Task: estimate the PBEsol result for a (010)-oriented surface of KMnF4 (potassium tetrafluoromanganate(III)) [P2_1/c] (3.8 Å slab).
Answer: maximum atom-resolved spin moment 3.222 Bohr magnetons

Q: What does r²SCAN give for the (010) surface of Na3SbCo2O6 [C2/m] (13.6 Å film)?
A: The maximum atom-resolved spin moment is 2.637 Bohr magnetons.

Task: estimate the r2SCAN+D3(BJ)-ATM result for a zirconium-on-barium substitution (6-fold site) in palmierite-type barium orthovanadate (8.33% Zr doping) (remark: doubtful: the cell's symmetry or starting geometry may have kept it from a lower structure).
Answer: maximum atom-resolved spin moment 0.222 Bohr magnetons

Q: What does MS0 give for KPrS2 [R-3m]?
A: The maximum atom-resolved spin moment is 1.900 Bohr magnetons.

Q: What does r²SCAN give for Mg24CSe23 [R3]?
A: The maximum atom-resolved spin moment is 1.199 Bohr magnetons.

Task: estimate the r2SCAN+rVV10 result for Li2AgMnCl6 [P1].
Answer: maximum atom-resolved spin moment 3.881 Bohr magnetons

Q: What does PBEsol+SOC give for a (110)-oriented surface of D03 Mg3Tb (5.1 Å slab)?
A: The maximum atom-resolved spin moment is 5.597 Bohr magnetons and the maximum magnitude of the site-projected orbital moment is 2.090 Bohr magnetons.

Measurements on La2MnNiO6 (double perovskite) find an ordered moment of 3 μB (ceramic, for Mn, neutron diffraction).
Q: What does AM05 give for La2MnNiO6 [P21/c]?
A: The maximum atom-resolved spin moment is 2.701 Bohr magnetons.

Task: estimate the HSE06 result for CaFeO2Cl [C2/m] (remark: not the ground state).
Answer: maximum atom-resolved spin moment 4.038 Bohr magnetons

Q: What does PBEsol give for a silicon-on-phosphorus substitution in a sheet of MgPSe3 (12.5% Si doping)?
A: The maximum atom-resolved spin moment is 0.060 Bohr magnetons.

Q: What does r²SCAN give for HfVO4 [C2/m]?
A: The maximum atom-resolved spin moment is 0.796 Bohr magnetons.

Task: estimate the HSE06 result for Cu4MnTe4 [I-42m].
Answer: maximum atom-resolved spin moment 4.241 Bohr magnetons

Task: estimate the r²SCAN result for Y2MnSe4 [Fd-3m].
Answer: maximum atom-resolved spin moment 4.499 Bohr magnetons

Task: estimate the PBEsol result for a neutral indium vacancy defect (next to 1 N) in In3NP2 [P3m1] (biaxial ε_∥ = +0.8% in (0001) ({111} in cubic indices), 24 atoms/cell) (remark: doubtful).
Answer: maximum atom-resolved spin moment 0.566 Bohr magnetons

Q: What does MS1 give for a (100)-oriented surface of RbMgMnCl6 [C2] (13.0 Å slab)?
A: The maximum atom-resolved spin moment is 3.779 Bohr magnetons.

Task: estimate the vdW-DF2 result for a free-standing 2D crystal of CoSb2O3Br2 [P-1] (2-layer) (remark: not the ground state).
Answer: maximum atom-resolved spin moment 2.497 Bohr magnetons